Computed values

CuS2C2O6H6 (space group No. 2) was studied in rev-vdW-DF2, where its formation energy from the elements equals -0.7 eV per atom.